DFT results

a-InGaZnO₄ model prepared by cooling at 270 K/ps, H atom (neighbours Ga at 1.70 Å (which has 4 O), In at 1.98 Å (5 O); nearest O at 2.39 and 2.56 Å) at an O vacancy holding two H (charge 0; as two H on metals; the missing O was bonded to 2 In and 2 Ga; nearest metals Ga at 1.8 Å, In at 2.1 Å, Ga at 2.4 Å, In at 2.5 Å and In at 3.6 Å) by LAK on r2SCAN geometries (remark: such values missed their lab check, which had only other elements; a learned potential made the glass) -> quadrupole coupling C_Q of ²H 0.073 MHz, field-gradient asymmetry η 0.07
In-Ga-Zn oxide (amorphous, 4:2:3 metal atomic ratio), H atom (neighbours In at 1.84 Å (which has 4 O), In at 2.05 Å (5 O); nearest O at 2.50 and 2.69 Å) at an O vacancy holding two H (charge +2; as one H on metal and a hydroxyl; the missing O was bonded to 3 In; nearest metals In at 2.0 Å, In at 2.2 Å, In at 2.2 Å, Ga at 3.0 Å and Zn at 3.1 Å) by HSE06 on r2SCAN geometries (remark: such values missed their lab check, which had only other elements; a learned potential made the glass) -> quadrupole coupling C_Q of ²H 0.055 MHz, field-gradient asymmetry η 0.30